r²SCAN predicts that B for Si in plane 3 (site 1, with 4 Si as neighbours) at a contact of amorphous Ti0.50Si0.50 on Si, sample 13 has a V$_{doped}$ − V$_{undoped}$ of -12.2 Å³, an energy remaining after the dopant is removed of -8e-05 eV and a magnitude of the residual volume change after removing the dopant of 0.064 Å³.
HSE06 (VASP, on relaxed structures, arrangements: 3, test path: True) predicts that Ge hopping along O-Si⁴⁺-O in amorphous SiO2, model A (around 79: Si-O-Si 137° and 138°) has an energy barrier for the hop of 1.35 eV.
a tunnelling model on r2SCAN (VASP, relaxed) gives B in a void on the film side of the a-Ti$_{0.50}$(Si,Ge)0.50/Si$_{0.5}$Ge$_{0.5}$ interface (sample 16, site 3, coordinated by 3 Ti, 4 Ge and 1 Si) a log10 of the specific contact resistivity in Ω·cm² of -9.23.
the mean of r2SCAN and BEEF-vdW gives oxygen on a monolayer of Pt on Pt on Cu(111) at +7% strain an O chemisorption energy at 1/4 ML of -0.94 eV and an energy change ΔE for reversing the order of the top two layers beneath an oxygen adlayer of 0.00 eV/atom.
MP2 (Psi4) predicts that the reaction of F$_{3}$Si–OSiF$_{3}$ with HF and H$_{2}$O has an E$_{act}$ of 0.129 eV.
MP2 (Psi4) gives the insertion of SiH(NH$_{2}$) into the H$_{3}$C–SiH$_{3}$ bond a ΔE$_{r}$ of -153.08 kJ mol⁻¹.
r2SCAN (VASP, four layers) predicts that oxygen on Nb_ML/Mo(110) has an E$_{ads}$(O) from 1/2 to 1 ML of -3.64 eV.
r²SCAN gives a (10$\bar{1}$3) grain boundary in Ru with a vacancy at the tight site an E$_{seg}$ per defect of -0.881 eV, a boundary energy γ of 2.178 J/m², a volume expansion per unit boundary area of 0.533 Å and a specific grain boundary resistance of 0.567 fΩ m².
PET-MAD (a learned potential) predicts that oxygen adsorbed on an Ir bilayer on Ru(0001) at a strain of -4.2% has an O chemisorption energy at 1/4 ML of -2.70 eV, an oxygen adsorption energy for the coverage step from 1/4 to 1/2 ML of -2.17 eV, an E$_{ads}$(O) from 1/2 to 1 ML of -0.32 eV and a vertical vibrational frequency of oxygen at a coverage of 1/4 monolayer of 575 cm-1.
MP2 (PySCF) predicts that the insertion of SiF(OH) into the H$_{3}$Si–OH bond has an insertion TS energy relative to isolated reactants of 33.96 kJ mol⁻¹.
PET-MAD (a learned potential) gives the clean Σ5(310) Cu GB a boundary energy γ of 0.946 J/m² and a volume expansion per unit boundary area of 0.297 Å.
r2SCAN (VASP, four layers) predicts that oxygen on a monolayer of Re on Ir on Pd(111) at -4.9% strain has an O chemisorption energy at 1/4 ML of -3.15 eV and an oxygen adsorption energy for the coverage step from 1/4 to 1/2 ML of -3.07 eV.
HSE06 (our DFT code, on a learned potential's structure, coarse mesh) gives the W Σ19(116) GB with Cl substituting for W at the open site an E$_{seg}$ per defect of -3.45 eV.
HSE06 (our DFT code, on a learned potential's structure, mesh ang: 24) gives a Σ3(112) grain boundary in Cu with S for its roomy atom an E$_{seg}$ per defect of -0.14 eV.
HSE06+SOC gives substitutional P on Si site 1 (2 Pt and 2 Si neighbors) in layer 1 of the a-Pt$_{0.50}$Si$_{0.50}$/Si interface (sample 2) an E$_{seg}$ relative to the bulk of -0.97 eV and a ΔΦ$_{Bn}$ of -0.136 eV.
r2SCAN (VASP, relaxed, arrangements: 3, test path: True) predicts that the Si jump along O-Si⁴⁺-O around site 18 (Si-O-Si bond angles of 144° and 154°) in Si(001)/SiO$_{2}$ interface model A strained by +0.7% has an energy barrier for the hop of 1.96 eV.
r2SCAN (VASP, relaxed, cutoff ev: 700) predicts that O hopping along Si³⁺-O-Si³⁺ at a Si(111)/SiO2 interface, model E (across 12: Si-O-Si 128°) has a formation energy E$_{f}$ relative to the atom in bulk crystalline Si of 4.19 eV.
the mean of r2SCAN and BEEF-vdW predicts that oxygen adsorbed on a Ni bilayer on Co(0001) at a strain of +1.5% has an O chemisorption energy at 1/4 ML of -2.52 eV, a change in surface work function upon adsorption of 1/4 ML of 0.74 eV and an energy change ΔE for reversing the order of the top two layers beneath an oxygen adlayer of 0.00 eV/atom.
CCSD(T) (PySCF, basis: def2-TZVPD) gives the reaction of HF with H2Si in an H-capped Si2O2 ring an E$_{act}$ of 0.420 eV.
the mean of r2SCAN and BEEF-vdW predicts that O$_{2}$ on adsorbate-free Mo(110) has an activation barrier for dissociation of O$_{2}$ of 0.00 eV, a reaction energy for dissociative O$_{2}$ adsorption of -8.25 eV and a work function of the surface before the arrival of O$_{2}$ of 4.71 eV.
r²SCAN predicts that substitutional Al on Si site 1 of plane 3, with 4 Si nearest neighbors, in sample 11 of an amorphous Ti$_{0.50}$Si$_{0.50}$ contact to Si has a V$_{doped}$ − V$_{undoped}$ of 1.25 Å³, an energy remaining after the dopant is removed of 0.00013 eV and a magnitude of the residual volume change after removing the dopant of 0.042 Å³.
r2SCAN (VASP, relaxed) predicts that Sb for Si in plane 2 (site 1, with 4 Si as neighbours) at a contact of amorphous Ti0.50Si0.50 on Si, sample 1 has an E$_{seg}$ relative to the bulk of -0.7 eV, a ΔΦ$_{Bn}$ of -0.043 eV and a V$_{doped}$ − V$_{undoped}$ of 10.1 Å³.
CCSD(T) (Psi4, basis: cc-pV(T+d)Z) predicts that the formation of H$_{3}$Si–Ga(CH$_{3}$)–Cl by insertion of Ga(CH$_{3}$) into H$_{3}$Si–Cl has a ΔE$_{r}$ of -110.63 kJ mol⁻¹.
HSE06 (VASP, free layers: 2, layers: 4) gives an oxygen adlayer on a Hf(0001) slab strained by -2% an E$_{ads}$(O) from 1/2 to 1 ML of -5.15 eV.
the mean of r2SCAN and BEEF-vdW predicts that O$_{2}$ on 1/2 ML O/Ni(111) has an activation barrier for dissociation of O$_{2}$ of 1.23 eV, a reaction energy for dissociative O$_{2}$ adsorption of -0.56 eV and a work function of the surface before the arrival of O$_{2}$ of 6.70 eV.
r2SCAN (our DFT code, free layers: 3, k points: 12, layers: 6) gives O/Re/Tc/Re(0001) at -2% strain an O chemisorption energy at 1/4 ML of -3.68 eV and a change in surface work function upon adsorption of 1/4 ML of 0.07 eV.
HSE06 (VASP, on a learned potential's structure, mesh: 2) gives the P jump via Si3+–O–Si4+ in Si(110)–SiO$_{2}$ interface model C (crossing site 5, ∠Si–O–Si = 132°) a formation energy E$_{f}$ relative to the atom in bulk crystalline Si of 2.43 eV.
r2SCAN (our DFT code, on a learned potential's structure, mesh ang: 32) gives a Σ3 (110) twist boundary in molybdenum with oxygen replacing the host atom at the large-volume site an E$_{seg}$ per defect of -0.81 eV and a boundary energy γ of 0.0900 J/m².
LDA (CP2K, on a learned potential's structure) gives a (21$\bar{3}$0) GB in Ru with S and O interstitials at sites 1 and 3 respectively a specific grain boundary resistance of 1.103 fΩ m².
CCSD(T) at the basis limit predicts that the insertion of P(OH) into the H$_{3}$Si–SiH$_{3}$ bond has an insertion TS energy relative to isolated reactants of 2.13 kJ mol⁻¹, a ΔE$_{r}$ of -270.65 kJ mol⁻¹ and a singlet–triplet gap of the inserting species of -62.76 kJ mol⁻¹.
HSE predicts that H migration in the +1 charge state along the O–Si⁴⁺–O path at a thick Si(001)/SiO$_{2}$ interface (model D, around site 16, Si–O–Si angles 131° and 139°) has a formation energy (references: atom in bulk crystalline Si, host with the same charge) of -1.63 eV, a net energy change on hopping of 0.440 eV and an energy barrier for the hop of 1.09 eV.
a tunnelling model on HSE06+SOC gives P for Ge in plane 3 (site 2, with 3 Ge and 1 Si as neighbours) at a contact of amorphous Ni0.50(Si,Ge)0.50 on Si0.5Ge0.5, sample 3 a log10 of the specific contact resistivity in Ω·cm² of -9.13.